Computed values

crystal & space group & functional & result \\
\hline
orthorhombic Ir$_{2}$NbTi$_{3}$ & #65 & DFT-r2SCAN & elastic constant C$_{11}$ 319 GPa; elastic constant C$_{12}$ 162 GPa; elastic constant C$_{13}$ 141 GPa; elastic constant C$_{22}$ 328 GPa; elastic constant C$_{23}$ 134 GPa; elastic constant C$_{33}$ 356 GPa \\
double perovskite ReLa$_{2}$LiO$_{6}$ & - & DFT-r2SCAN & elastic constant C$_{44}$ 74.7 GPa; elastic constant C$_{55}$ 54.1 GPa; elastic constant C$_{66}$ 50.8 GPa; elastic constant C$_{15}$ 2.3 GPa; elastic constant C$_{25}$ -6.3 GPa; elastic constant C$_{35}$ -4.0 GPa \\